r2SCAN on r2SCAN+rVV10 geometries run on freestanding (101)-oriented tetragonal HfO2 (P42/nmc) thin film with a thickness of 6 cation layers, Miller indices referred to a 3.6 × 3.6 × 5.2 Å cell, 2 H2O adsorbed per 45 Å² surface cell on each side (remark: not checked against measurements; it may have no barrier to the lower form; only metastable) finished: energy measured from the monoclinic (P21/c) bulk and a reservoir of free H2O at 0 K = 204.5 meV per cation
one-shot HSE06 on r2SCAN+rVV10 orbitals and geometries run on freestanding (010)-oriented Hf0.5Zr0.5O2 thin film 8 cation layers thick, cut from the ferroelectric orthorhombic Pca2_1 phase, polarization along the c axis, alternating Hf/Zr layers, coverage of 2 H2O per 27 Å² on each surface (remark: not checked against measurements) finished: energy measured from the monoclinic (P21/c) bulk and a reservoir of free H2O at 0 K = 53.6 meV per cation